Calculated properties

With harmonic transition-state theory on optB88-vdW//rev-vdW-DF2, we obtain for cleavage of NiCl₂* into NiCl* and Cl* on NiAl(110) with Al/Ni termination and 7.5 preadsorbed Cl per nm² (0.94 nm² surface supercell) (remark: the same calculation in rev-vdW-DF2 missed its lab check on clean surfaces' barriers; an adsorbed state may be short-lived; the saddle has no imaginary mode on a rigid slab; the layer rearranges into a higher form than its reference, and a lower one may exist) a base-10 logarithm of the forward reaction rate constant in s⁻¹ at 200 °C of 10.0, a base-10 logarithm of the forward reaction rate constant in s⁻¹ at 300 °C of 10.5 and a base-10 logarithm of the forward reaction rate constant in s⁻¹ at 400 °C of 10.9.
With r2SCAN+rVV10, we obtain for layered hexagonal (held flat) AlN with In on 12.5% of the cation sites and Y on 12.5% of the cation sites (stress-free, one quasi-random Al36In6Y6N48 cell) an effective coordination number (ECN) of Al of 4.2, an average bond distance of Al to its bonded neighbors of 1.959 angstrom, an effective coordination number (ECN) of Y of 4.7, an average bond distance of Y to its bonded neighbors of 2.228 angstrom, an effective coordination number (ECN) of In of 4.8 and an average bond distance of In to its bonded neighbors of 2.170 angstrom.
With B2GP-PLYP-D3(BJ)//ωB97X-D3(BJ), we obtain for the gas-phase dissociative electron attachment e⁻ + ScH(tBu)2 → Sc(tBu)2⁻ + H (remark: not checked against measurements) a thermochemical onset at 0 K of 2.44 eV.
Calculations on the reaction Si-O + HBr → Si-Br + H-O of one molecule with one Si-O bond in SiO₂ glass with six Si atoms per OH group (represented by Si₃₆O₇₅H₆) (product of attack on a representative 1.61 Å Si–O bond, attacked Si initially coordinated by 4 O, leaving O by 2 Si at 156° to that bond) with r2SCAN+rVV10 (remark: the glass is a bond-switching model) yield a net atomic charge on the attacked Si (Bader) of 3.14 e, a q_Bader(leaving O) of -1.45 e, a q_Bader(Br of the molecule) of -0.66 e and a Bader charge q(H) of the transferred atom of 0.65 e.
Calculations on N replacing O next to Ta replacing Hf (NO–TaHf) in baddeleyite-type HfO₂ (charge -1, spin 1/2, on the O site with 4 Hf at a mean 2.20 Å, about C1 symmetry, nucleus: O with 2 Hf at 2.03 to 2.12 Å and 1 Ta at 2.09 Å, 2.09 Å from the atom with the most spin) with HSE06 (remark: the sign means little, as η is near 1) yield an eQV_zz/h at the ¹⁷O nucleus of -1.41 MHz and an asymmetry parameter η of 0.98.
With ωB97M-V/C-PCM//B3LYP-D4, we obtain for the aqueous cleavage of the Si-N bond of SiF3-NHSi(CH3)3 (a cluster model of SiCN) by water (helped by H3PO4) (3 further explicit waters, etchant at 1 mol/L, associative path) (remark: this method missed its lab check) a ΔG_RC relative to isolated reactants (T = 25 °C) of 36.9 kJ/mol, a ΔG of TS1 for Si-O bond formation at 25 °C with respect to the separate reactants of 43.0 kJ/mol, a ΔG of the first intermediate (adduct) vs. separated reactants at 25 °C of 34.5 kJ/mol, a G_rel of the 2nd TS (H transfer, 25 °C, reference: reactants at infinite separation) of 32.5 kJ/mol, a Gibbs energy ΔG of the 2nd intermediate (addition complex) relative to the infinitely separated reactants at 25 °C of -10.7 kJ/mol and a G_rel of the 3rd TS (Si-O bond-forming step, T = 25 °C, zero at separated reactants) of 3.5 kJ/mol.
With harmonic transition-state theory on rev-vdW-DF2, we obtain for the reaction HCOOH* → CHOH* + O* on Rh(111) precovered with 1.3 (Cp) per nm² (1.57 nm² cell) (remark: this method missed its lab check on clean surfaces' barriers) a base-10 logarithm of the forward reaction rate constant in s⁻¹ at 200 °C of 2.3, a base-10 logarithm of the forward reaction rate constant in s⁻¹ at 300 °C of 4.0, a base-10 logarithm of the forward reaction rate constant in s⁻¹ at 400 °C of 5.2 and a base-10 logarithm of the per-site reverse rate constant in s⁻¹ at 300 °C and unit coverages of 5.7.
Calculations on an SnS-type monolayer of Sn2STe (Sn and S above, Sn and Te below) (in a form with the polar displacement turned along the zigzag axis, on the polar form's lattice) with PBEsol (remark: not checked against measurements) yield a total-energy difference E − E(polar) of 59.75 meV per 4-atom cell.
Calculations on Co(CH₂CHCH₂)(CO)₃_ad on the CoSi(100) facet terminated by both Co and Si and already bearing H adatoms at an areal density of 15.4 nm⁻² (1.56 nm² surface supercell) with rev-vdW-DF2 (remark: an adsorbed state may be short-lived) yield a smallest bond length between Co of the adsorbate and Si of the surface of 2.36 angstrom, a minimum Co-Co bond length between adsorbate and surface of 2.61 angstrom, a smallest bond length between C of the adsorbate and Co of the surface of 1.87 angstrom, a longest Co-C bond length in the adsorbate of 2.22 angstrom, a longest C-C bond length in the adsorbate of 1.51 angstrom and a longest C-O bond length in the adsorbate of 1.18 angstrom.
With PW6B95-D3(BJ)//ωB97X-D3(BJ), we obtain for the gas-phase protolysis Ru(Me-amd)2(CO)2 + HCOOH → Ru(Me-amd)(HCOO)(CO)2 + HMe-amd (HMe-amd: N,N'-dimethylacetamidine, Me-amd: N,N'-dimethylacetamidinate) (remark: the same calculation in ωB97M-V missed its lab check on activation energies) a 298 K activation enthalpy for the singlet channel measured from the separated-reactant asymptote of 12.5 kJ/mol.
With LAK on r2SCAN geometries, we obtain for a Zn atom (bonded to 4 O; 2.97 Å from the defect) at an O vacancy with one H 2.2 Å away (charge -1; as H on metal; the missing O was bonded to 1 Ga and 2 Zn; the metals nearest to the vacant site are Zn at 1.6 Å, Ga at 1.7 Å, Zn at 1.7 Å, Zn at 2.7 Å and Zn at 3.3 Å) in amorphous InGaZnO4 (remark: such values missed their lab check; a learned potential made the glass; it may ionize in a larger cell; metals trap two of the electrons, and in HSE06 such forms are almost never as stable as charge +1) a ⁶⁷Zn C_Q of 22.5 MHz.
Calculations on an O atom (in C4H13N2O3Si; bonded to 2 O) of the adsorbed product of the step O-SiH(NMe2)2* + O3 → O-Si(NMe2)2(OOOH)* (earlier: SiH(NMe2)3 binds at O-H and loses NMe2 as HNMe2) on hydroxylated α-cristobalite SiO₂(101) (single silanols, 4.9 OH/nm²) (coverage = 0.61/nm2) with r2SCAN on r2SCAN+rVV10 geometries (remark: the product may have lower forms) yield a Bader effective charge of oxygen in the ground state of -0.04 e.
Calculations on an ordered monolayer of the phosphonic acid C12H24F3O3P (R-PO(OH)2 → RPO3H* + H*, R = 12,12,12-trifluorododecyl, H* on a surface anion) on bare m-ZrO₂(1̄11) surface (surface density 2.25 molecules per nm², 1 in each cell) with r2SCAN+rVV10 on rev-vdW-DF2 geometries (remark: this kind of calculation missed its lab check; such changes were mostly too negative; protons moved, so the layer isn't quite the equation's product) yield a work function change upon coating (vacuum level shift, no band bending) of 0.05 eV.
Calculations on C on Si's site with added H near the interface of nitrided SiO2 on the polar faces of 4H-SiC (5.8 Å into the 4H-SiC from interface 1, the Si face, (0001), of 4H-SiC against nitrided SiO2) with r2SCAN (remark: one site in one model; not checked against measurements) yield a hydrogen binding energy (> 0 if bound) relative to the interstitial 4.9 Å within 4H-SiC, E_F at the VBM of 4H-SiC of 1.95 eV, an E_b (positive = bound) vs. H_i at 4.9 Å depth in 4H-SiC, E_F = (E_V + E_C)/2 of 4H-SiC of 2.17 eV and a binding energy (positive if bound) relative to interstitial H 4.9 Å into the 4H-SiC, Fermi level at the CBM of 4H-SiC of 1.31 eV.
With r2SCAN, we obtain for an In atom (bonded to 6 O; to 5 O without the defect; 3.61 Å from the defect) at an O vacancy (charge +2; the missing O was bonded to 3 In and 1 Zn; nearest metals Zn at 1.3 Å, In at 2.3 Å, In at 2.4 Å, In at 2.9 Å and Zn at 3.2 Å) in amorphous In-Zn oxide (In:Zn = 5:1) (remark: not checked against measurements; a learned potential made the glass; includes a lasting rearrangement of the glass; without the cell's charged background, about 0.2 eV higher per unit of positive charge; with the core hole its sign may differ) an initial-state In 1s core-level binding energy shift relative to the In average in the defect-free film of 0.41 eV and an initial-state ΔBE(In 1s) vs. the same atom without the defect of 0.11 eV.
With RPBE on rescaled rev-vdW-DF2 geometries, we obtain for N diffusion toward the bulk at the Ru(101̄0) surface (N coverage 4.3 nm⁻² (3 per cell), least strongly bound atom, lowest-energy adsorption site → lowest-energy subsurface site (depth ≤ 2.15 Å), others stay on the surface) (remark: not checked against measurements) an overall ΔE‡ (no ZPE correction) of 1.64 eV.
With r2SCAN ΔSCF on r2SCAN+rVV10 geometries, we obtain for a C atom (bonded to 3 F and C) of intact adsorbed CF3COOH on adsorbate-free Co(0001) (coverage = 1.19/nm2) (remark: its lab check passed, but had no case like this) a C 1s core-level binding energy relative to E_F (calibrated against one experimental peak) of 291.42 eV.
With RPBE + harmonic transition-state theory on rescaled r2SCAN geometries and vibrations, we obtain for an additional B atom in a-WN (avg. over cells, w/o tunneling) (remark: not checked against measurements; a most stable site has a host atom moved to another place, and a lower one may have been missed; one hop may have a higher saddle; an unconverged hop may be higher; for H in metallic glasses such barriers are mostly above the measured ones; a learned potential made the glass; may be off by several orders of magnitude) a log10 of the diffusion coefficient in m²/s at 25 °C of -56.9, a log10 of the diffusion coefficient in m²/s at 100 °C of -46.8 and a log10 of the diffusion coefficient in m²/s at 400 °C of -28.8.
With BEEF-vdW on rescaled rev-vdW-DF2 geometries, we obtain for Mn substituting for one Mo atom at a depth of 2.5 Å in Mo(111) (remark: the same calculation in rev-vdW-DF2 missed its lab check on pure metals; its moment differs between functionals, so its structure may too) a substitution energy E_sub (references: gas-phase Mn atom, bulk solid Mo) of -2.89 eV and an E_seg (vs. equivalent site 5.2 Å deep, negative when this site is preferred) of -0.15 eV.
With PBEsol on r2SCAN geometries, we obtain for vanadium diffusion by exchange with a vacancy in RuAl [Pm3̄m] (substitutional on the Al site, paired with an Al vacancy, chemical potentials limited by the elemental phases or spontaneous vacancy formation, competing compounds neglected) (remark: the same calculation in r2SCAN missed its lab check; a lower, disordered structure isn't counted; a lower path may be missing; the vacancy wasn't relaxed in its final electronic state; diffusion in real samples may be far faster) a Ru-rich activation energy for diffusion via equilibrium vacancies of 6.15 eV and an Al-rich activation energy for diffusion via equilibrium vacancies of 7.40 eV.
Calculations on the product complex of the gas-phase protolysis Mo(CH2CHCH2)Cp(CO)2 + CH3CH(CH3)OH → Mo(CH3CH(CH3)O)Cp(CO)2 + CH3CHCH2 (singlet) with ωB97M-V//ωB97X-D3(BJ) (remark: not checked against measurements) yield a relative enthalpy at 298 K (vs. separated reactants) of 7.1 kJ/mol.
With r2SCAN+rVV10, we obtain for GaN(10-10), with one OH on each top Ga and one H on each top N, after replacing 4.1 OH per nm² by F (0.99 nm² cell) a mean QTAIM (Bader) atomic charge of added F bonded to 1 Ga of -0.75 e and a mean F-Ga bond length for added fluorine bonded to 1 Ga of 1.775 angstrom.
With DD-PBE0 on HSE06 geometries, we obtain for a W interstitial (Wᵢ) in alpha-Al₂O₃ (charge +2, spin 1, about S6 symmetry, nucleus: Al with 6 O at 1.82 to 2.00 Å, 3.71 Å from the atom with the most spin, mean of 6 alike) (remark: the isotropic part lacks core polarization) a ²⁷Al isotropic hyperfine coupling constant of 4.13 MHz and a b(²⁷Al) = (A_∥ − A_iso)/2 of 0.59 MHz.
With r2SCAN+rVV10, we obtain for a (101̄0) slab in vacuum with 6 cation layers cleaved from bulk wurtzite ZnO (space group P6_3mc) (unpassivated slab, 2×1 in-plane supercell, 1 Ca in place of Zn per 34 Å², dopants in the outermost cation plane) (remark: not checked against measurements) a mean Δ bond vector, doped vs undoped, in cation layer 1 from the dopant-side face of 0.23 angstrom, a mean Δ bond vector, doped vs undoped, in cation layer 2 from the dopant-side face of 0.03 angstrom, a mean Δ bond vector, doped vs undoped, in cation layer 3 from the dopant-side face of 0.01 angstrom, a mean Δ bond vector, doped vs undoped, in cation layer 4 from the dopant-side face of 0.00 angstrom, a mean Δ bond vector, doped vs undoped, in cation layer 5 from the dopant-side face of 0.00 angstrom and a mean Δ bond vector, doped vs undoped, in cation layer 6 from the dopant-side face of 0.00 angstrom.
Calculations on the reactant complex of the gas-phase ligand exchange Cu(iPr-amd) + BCl3 → CuCl + BCl2N(C(CH3)(NCH(CH3)2))(CH(CH3)2) (singlet; iPr-amd: N,N'-diisopropylacetamidinate) with ωB97M-V//ωB97X-D3(BJ) (remark: not checked against measurements) yield a relative enthalpy at 298 K (vs. separated reactants) of -90.7 kJ/mol.
Calculations on the reaction H* → H(g) (desorption of a radical) at a surface N atom on H-covered InN(0001̄) surface (three-quarters of the surface atoms H-terminated, A = 1.30 nm² per cell) with HSE06-D3(BJ)//r2SCAN+rVV10 (remark: not checked against measurements) yield a desorption energy of 4.79 eV.
With r2SCAN, we obtain for an O atom (bonded to 1 In and 3 Ga; 3.89 Å from the defect) at interstitial H (charge +1; as a hydroxyl; nearest metals Ga at 2.3 Å, Ga at 2.4 Å, In at 2.8 Å, Ga at 3.0 Å and Ga at 3.0 Å) in amorphous In-Ga oxide (In:Ga = 1:2) (remark: not checked against measurements; a learned potential made the glass; without the cell's charged background, about 0.2 eV higher per unit of positive charge; with the core hole its sign may differ) an initial-state O 1s core-level binding energy shift relative to the O average in the defect-free film of 0.32 eV and an initial-state ΔBE(O 1s) vs. the same atom without the defect of 0.15 eV.
Calculations on the pair of substitutional Ge on the Si site and off-centre substitutional O on the Ni site in NiSi [Pnma] (MnP prototype, 96-site cell, pair distance d = 4.58 Å vs 4.04 Å between their ideal sites, no host neighbors in common, O 3-fold coordinated by Si) with r2SCAN yield a shortest O-Si interatomic distance of 1.74 angstrom and a displacement of O from the ideal lattice site of 1.15 angstrom.
Calculations on Ru replacing Si (RuSi) in TiSi [Pnma] with r2SCAN (remark: not checked against measurements) yield a solution energy of Ru relative to bulk Ru and bulk Si of 1.56 eV.
Calculations on an O atom (bonded to 2 In and 1 Zn; 2.40 Å from the defect) at an O vacancy holding one H (charge -1; as H on metal; the missing O was bonded to 2 In and 2 Zn; nearest metals Zn at 1.7 Å, In at 1.9 Å, Zn at 2.2 Å, In at 2.4 Å and Zn at 3.3 Å) in amorphous In-Ga-Zn oxide (In:Ga:Zn = 3:1:1) with r2SCAN (remark: such values missed their lab check; a learned potential made the glass; it may ionize in a larger cell; metals trap two of the electrons, and in HSE06 such forms are almost never as stable as charge +1) yield an electric quadrupole coupling constant C_Q of the O-17 nucleus of 5.17 MHz and an electric field gradient asymmetry parameter of 0.20.
With HISS, we obtain for N_O with added H near the a-HfO₂/a-In₃GaZn₂O₈ interface (a-In₃GaZn₂O₈ side of interface 1, d = 2.6 Å) (remark: one site in one model; a metastable level in HSE06; the passivant doesn't stay bonded at the defect; the same calculation in HSE06 missed its lab check) a (+1/0) charge transition level above the VBM of amorphous In₃GaZn₂O₈ of 1.35 eV.
With rev-vdW-DF2 on r2SCAN+rVV10 geometries, we obtain for the reaction Hf-O + CH3OH → Hf-OCH3 + H-O of one molecule with one Hf-O bond in HfSiO₄ (amorphous) (lowest value found among bonds of this type) (remark: barely checked against measurements; a learned potential made the glass; probably about 0.2 eV too low, to judge by coupled cluster on molecules; the search is unsure in glasses with a metal) a ΔE‡ (relative to the separated gas molecule and glass) of -0.35 eV.